Simulation summary

We ran PBEsol on SrTe₂O₆ (Cmcm, #63) and found that its volume is 14.1 Å^3/atom.

We ran LDA on Ag₄WO₄ (I4/mmm, #139) and found that its volume is 13.2 Å^3/atom.

When RuSi₂ (Fm3̄m, #225) is calculated with r2SCAN, the volume is 14.9 Å^3/atom.

When CuAl₃ (R3̄m, #166) is calculated with PET-OMat-S (machine-learned potential), the volume is 15.1 Å^3/atom.